A neutral boron monovacancy (next to 1 B) in orthorhombic W3RhB3 (space group Cmcm, orthorhombic) (42-atom cell) was studied in HSE06, where its DOS within ~0.4 eV of E_F equals 0.352 states/eV per atom.
Within PBEsol, neutral interstitial oxygen in trigonal Ti3S5Te (space group P3m1, trigonal) (36-atom cell) is found to have a DOS within ~0.4 eV of E_F of 0.347 states/eV per atom.
Within r²SCAN+SOC, a scandium dopant on a uranium site (site 1 of 4) in orthorhombic U4B3C5 (space group Pmm2, orthorhombic) (25% Sc) is found to have a DOS within ~0.4 eV of E_F of 0.927 states/eV per atom.
Experiment gives Fe3Al (bcc, CsCl superlattice) an ordered moment of 1.46 μB (for Fe, Fe I site). Within optB88-vdW, tetragonal Fe3Al (triiron aluminide) (space group P4/mmm, tetragonal) is found to have a DOS within ~0.4 eV of E_F of 1.067 states/eV per atom, a spin polarisation near the Fermi level of -13.26 % and a maximum spin magnetic moment on a single atom of 2.282 μB.
Within HSE06, Ru4Rh (space group P-3m1) is found to have a DOS within ~0.4 eV of E_F of 0.719 states/eV per atom.
A neutral zinc monovacancy (site 1 of 2) in monoclinic CaPt2Zn (space group C2/m, monoclinic) (36-atom cell) was studied in r2SCAN, where its DOS within ~0.4 eV of E_F equals 0.374 states/eV per atom.
Within r2SCAN, a neutral H interstitial in W3VS5Se3 (space group P3m1) (36-atom cell) is found to have a DOS within ~0.4 eV of E_F of 0.097 states/eV per atom, a spin polarisation near the Fermi level of -21.78 %, a net spin magnetisation per cell of 1.745 μB and a maximum spin magnetic moment on a single atom of 0.501 μB.
A neutral lanthanum-on-magnesium antisite defect in tetragonal MgLa2Y (space group P4mm, tetragonal) (32-atom cell) was studied in r²SCAN+SOC, where its DOS within ~0.4 eV of E_F equals 1.273 states/eV per atom.
Within LDA, Al substituting for Si (4-fold site) in Ca2Ir4ZnSi3 (space group P-4m2) (1 in 9) is found to have a DOS within ~0.4 eV of E_F of 0.330 states/eV per atom.
A tungsten dopant on a titanium site in tetragonal TiNb2Ga4 (space group I4/mmm, tetragonal) (1 in 4) was studied in mBEEF, where its DOS within ~0.4 eV of E_F equals 0.457 states/eV per atom.
Within PBEsol, a neutral In vacancy in Rh2ZnIn2 (space group P4/mbm) (30-atom cell) is found to have a DOS within ~0.4 eV of E_F of 0.361 states/eV per atom.
Within PBEsol, a neutral phosphorus monovacancy (site 5 of 6) in trigonal GaB2P3 (space group P3m1, trigonal) (48-atom cell) is found to have a DOS within ~0.4 eV of E_F of 0.079 states/eV per atom.
Within HSE06, an antimony dopant on a tellurium site in monoclinic SnTe2 (tin ditelluride) (space group C2/m, monoclinic) (1 in 16) is found to have a DOS within ~0.4 eV of E_F of 0.507 states/eV per atom.
Within WC, trigonal Mg3Y3CuZnGa (space group P3, trigonal) is found to have a DOS within ~0.4 eV of E_F of 0.780 states/eV per atom.
A neutral sulfur-on-selenium antisite defect (site 1 of 4) in monoclinic NbWS2Se2 (space group Cm, monoclinic) (24-atom cell) was studied in LDA, where its DOS within ~0.4 eV of E_F equals 0.460 states/eV per atom.
Within BEEF-vdW, a neutral zinc-on-platinum antisite defect in orthorhombic RhPt2Zn (space group Cmmm, orthorhombic) (32-atom cell) is found to have a DOS within ~0.4 eV of E_F of 0.751 states/eV per atom.
Within HSE06, a phosphorus dopant on a nitrogen site (3-fold site) in h-ditungsten trinitride (1 in 24) is found to have a DOS within ~0.4 eV of E_F of 0.239 states/eV per atom.
orthorhombic IrNi6Cu (space group Fmmm, orthorhombic) was studied in BEEF-vdW, where its DOS within ~0.4 eV of E_F equals 1.434 states/eV per atom, its spin polarisation near the Fermi level equals -40.73 % and its maximum spin magnetic moment on a single atom equals 0.604 μB.
A rhodium dopant on a tungsten site in α-tungsten diphosphide (1 in 12) was studied in HISS, where its DOS within ~0.4 eV of E_F equals 0.156 states/eV per atom.
W (space group Im-3m) was studied in HISS, where its DOS within ~0.4 eV of E_F equals 0.272 states/eV per atom.
cubic V6WGe (space group Pm-3, cubic) was studied in r²SCAN+rVV10, where its DOS within ~0.4 eV of E_F equals 0.847 states/eV per atom.
Within r2SCAN, cubic Yb4Bi3 (space group I-43d, cubic) (remark: doubtful: the average over energy may be far from the value at the Fermi level itself, and can even change the other way) is found to have a DOS within ~0.4 eV of E_F of 8.800 states/eV per atom.
A ruthenium dopant on an aluminum site (site 2 of 2) in D022 vanadium trialuminide (1 in 27) was studied in r2SCAN, where its DOS within ~0.4 eV of E_F equals 0.478 states/eV per atom.
A cadmium dopant on a copper site in orthorhombic La2Cu2O5 (space group Pbam, orthorhombic) (1 in 8) was studied in PBEsol, where its DOS within ~0.4 eV of E_F equals 0.228 states/eV per atom.